DFT results

When MnGa$_{2}$I$_{4}$Br$_{4}$ in C2/m is calculated with r2SCAN+U+rVV10 shifted to the HSE06 gap, the refractive index at long wavelengths is 1.99, the electronic permittivity is 3.96, the refractive index at 589 nm is 2.06, the birefringence at long wavelengths is 0.164, the birefringence at 589 nm is 0.199 and the Abbe number is 19. We ran DFT-r2SCAN on Yb(CO$_{3}$)(OH) in P2$_{1}$2$_{1}$2$_{1}$ and found that its site moments (Yb) is 0.93 μB. We ran DFT-r2SCAN on Ti$_{4}$MoPd in P4/mmm and found that its nearest neighbours (Ti–Mo) is 2.70 Å and its nearest neighbours (Ti–Pd) is 2.74 Å. We ran DFT-r2SCAN on YScCu$_{2}$ in P4/mmm and found that its permittivity at 633 nm (ε1) is -2.7 and its permittivity at 633 nm (ε2) is 7.3. We ran DFT-r2SCAN on DyCuPb in P6$_{3}$/mmc and found that its volume is 22.4 Å³/atom. We ran DFT-r2SCAN on Li$_{2}$Sb in P$\bar{6}$2c (remark: metallic, and in good metals electrons carry most of the heat) and found that its bulk over shear modulus is 1.30, its longitudinal sound speed is 4.15 km/s, its transverse sound speed is 2.56 km/s, its mean sound speed is 2.82 km/s, its Debye temperature is 311 K and its minimum lattice thermal conductivity is 0.71 W/(m K). When HfVGa in P4/nmm is calculated with DFT-r2SCAN, the calculated band gap is 0.00 eV. When AcNbON$_{2}$ in P4mm is calculated with DFT-HSE06, the calculated least direct gap is 1.39 eV, the calculated band gap with spin-orbit coupling is 0.69 eV and the calculated least direct gap with spin-orbit coupling is 1.32 eV. We ran r2SCAN+rVV10 on tetradymite-type Bi$_{2}$Te$_{2}$Se in R$\bar{3}$m and found that its field gradient Vzz (Se) is 3.16 ×10²¹ V/m² and its field gradient's asymmetry (Se) is 0.00. We ran r2SCAN+rVV10 shifted to the HSE06 gap on KSb in P2$_{1}$/c and found that its calculated onset above band gap is 0.12 eV, its onset of direct absorption at 10 per μm is 1.95 eV, its direct absorption at 589 nm is 12 per μm and its efficiency of an ideal solar cell 0.5 μm thick by direct absorption is 30.3 %. When Cs3Br3F in C2/m is calculated with r2SCAN+rVV10, the electron density of states mass is 15 m_e, the effective density of conduction states at 300 K is 1.5e+21 per cm³, the distance to the next conduction band is 3.19 eV, the hole mass is 4.9 m_e, the hole density of states mass is 6.3 m_e and the effective density of valence states at 300 K is 3.9e+20 per cm³. We ran r2SCAN+rVV10 on CrSbS$_{3}$ in Pnma and found that its electron density of states mass is 1.7 m_e, its effective density of conduction states at 300 K is 5.6e+19 per cm³, its distance to the next conduction band of its spin is 0.00 eV, its distance to the conduction bottom of the other spin is 0.05 eV, its hole mass is 0.83 m_e and its hole density of states mass is 0.57 m_e. When K$_{2}$PmTbSe$_{4}$ in P2/m is calculated with r2SCAN+rVV10 shifted to the HSE06 gap, the refractive index at long wavelengths is 2.30, the electronic permittivity is 5.27, the refractive index at 589 nm is 2.45, the birefringence at long wavelengths is 0.135, the birefringence at 589 nm is 0.189 and the onset of direct absorption at 1 per μm is 3.30 eV. We ran DFT-HSE06 on Ca2MnRhO6 in P21/m and found that its sizes of the largest moments within atomic spheres (Mn) is 2.70 μB, its sizes of the largest moments within atomic spheres (Rh) is 0.54 μB and its sizes of the largest moments within atomic spheres (O) is 0.11 μB. We ran r2SCAN+rVV10 on C$_{24}$H$_{24}$I$_{2}$S$_{2}$Si$_{2}$ in P$\bar{1}$ and found that its electron density of states mass is 5.1 m_e, its effective density of conduction states at 300 K is 2.9e+20 per cm³, its distance to the next conduction band is 1.20 eV, its hole mass is 3.3 m_e, its hole density of states mass is 3.8 m_e and its effective density of valence states at 300 K is 1.8e+20 per cm³. We ran DFT-r2SCAN on Tb2Co3Ge5 in Ibam and found that its plasma frequency is 2.66 eV, its rms Fermi velocity is 3.01 ×10⁵ m/s, its resistivity times mean free path is 23.0 ×10⁻¹⁶ Ω m², its lowest plasma frequency is 2.51 eV, its highest plasma frequency is 2.79 eV and its resistivity times mean free path along best axis is 22.2 ×10⁻¹⁶ Ω m². When MgPaBr$_{6}$ in C2/m is calculated with r2SCAN+rVV10, the energy above hull is 42 meV/atom, the cohesive energy is 3.85 eV/atom, the density is 4.79 g/cm³ and the formation energy with spin-orbit coupling is -1.649 eV/atom. We ran r2SCAN+rVV10 on Y$_{6}$Bi$_{3}$SbTe$_{2}$ in C2/m (remark: metallic, and in good metals electrons carry most of the heat) and found that its bulk over shear modulus is 1.66, its longitudinal sound speed is 4.03 km/s, its transverse sound speed is 2.33 km/s, its mean sound speed is 2.59 km/s, its Debye temperature is 248 K and its minimum lattice thermal conductivity is 0.50 W/(m K). We ran DFT-r2SCAN on KVTeO$_{5}$ in P2$_{1}$/c and found that its electron mass (at 9° from the normal to the ab plane) is 2.2 m_e, its electron mass (at 9° from a) is 8.5 m_e and its electron mass (along b) is 21 m_e. We ran DFT-r2SCAN on MgTi$_{3}$Rh$_{4}$ in R$\bar{3}$m and found that its reflectance (450 nm) is 51 %, its reflectance (550 nm) is 47 %, its reflectance (633 nm) is 46 % and its reflectance (650 nm) is 46 %. When BaAlV$_{2}$O$_{8}$ in P$\bar{3}$m1 is calculated with DFT-r2SCAN, the colour CIELAB (L*) is 37, the colour CIELAB (a*) is -2, the colour CIELAB (b*) is -4 and the colour CIELAB (C*) is 5. When KNiScF$_{6}$ in Imma is calculated with r2SCAN+U, the mean electron effective mass is 3.70 m_e. When TiCrRhAl in F$\bar{4}$3m is calculated with DFT-r2SCAN, the electrons per atom (filled shells, Ti 3d) is 2.8, the band centre from the Fermi level (filled shells, Ti 3d) is -2.47 eV, the electrons per atom (filled shells, Cr 3d) is 5.2, the band centre from the Fermi level (filled shells, Cr 3d) is -2.25 eV, the electrons per atom (filled shells, Rh 4d) is 8.3 and the band centre from the Fermi level (filled shells, Rh 4d) is -3.71 eV. When Sr$_{2}$RhSn$_{8}$ in P4/mmm is calculated with DFT-r2SCAN, the nearest neighbours (Rh–Sn) is 2.81 Å, the nearest neighbours (Sn–Sn) is 2.98 Å and the nearest neighbours (Sr–Sn) is 3.37 Å.